DFT results

| compound | symmetry | theory | ferroelectric double-well depth [meV/atom] | polarization switching barrier [meV/atom] |
|---|---|---|---|---|
| Mo₈CrO₂₇ | Ama2 | r2SCAN+U, an upper bound | 20.3 | 20.3 |
| MoO3 | Pc | r2SCAN+U, an upper bound | -4.6 | 8.2 |
| ordered W₀.₅Mo₀.₅O₃ | R3 | r2SCAN+U, an upper bound | 49.9 | 49.9 |
| antimony trioxide (Sb₂O₃) | P2₁2₁2₁ | r2SCAN, an upper bound | 0.0 | 0.0 |